Calculations on vacancy-mediated migration of potassium in orthorhombic MoN (#62) (on Mo's site, paired with a vacancy of Mo, axes b < c < a) with optB86b-vdW on r2SCAN geometries (remark: not checked against measurements; the perfect host can distort, which makes this less sure; a structure wasn't relaxed in its final electronic state) yield a vacancy–solute binding energy, positive for attraction of 0.70 eV. Calculations on a •N≡Ga2Al dangling bond with an added F, near the interface of Si<sub>3</sub>N<sub>4</sub> on polar-face Al<sub>0.25</sub>Ga<sub>0.75</sub>N (1.1 Å into the Al0.25Ga0.75N from interface 2, the N face, (000-1), of Al0.25Ga0.75N against Si3N4) with HISS (remark: one site in one model; the site was built around H, so may be tight; a lower structure may be missing; not checked against measurements) yield an energy gain on capture of a free F atom (positive if bound) without change of the charge state 0 of 2.41 eV.